NNb [Fm-3m] by AM05 => density of states N(E) averaged over approximately EF ± 0.2 eV 0.483 states/eV per atom
MoN4WZr2 [Cm] by DFT-PBEsol => density of states N(E) averaged over approximately EF ± 0.2 eV 0.304 states/eV per atom